Computed values

* VSi2 in P6222, No. 180, P on Si's site near Si on V's site: r2SCAN relaxation volume in a 243-site supercell 2.7 Å3, nearest defect atom–Si distance 2.46 Å, net atomic charge of the P defect atom from Bader analysis -1.08 e